Calculated properties

tetragonal Pd$_{5}$SiSb (#123) by r2SCAN => volume 15.8 Å^3/atom